| formula | symmetry | case | theory | result |
|---|---|---|---|---|
| AgMnSe2 | P-3m1 | (11-20) surface, 7.5 Å film | GGA-PBEsol | work function φ 4.92 eV |
| Cr<sub>3</sub>Hf<sub>2</sub>Si | P6<sub>3</sub>/mmc, no. 194 | Y substituting for Hf (YHf), 25% Y | r²SCAN | unit-cell edge length a 4.992 angstrom; lattice constant c 8.374 angstrom; average distance from the dopant site to its 16 nearest neighbors 3.002 angstrom; relative change in volume per atom 3.103 % |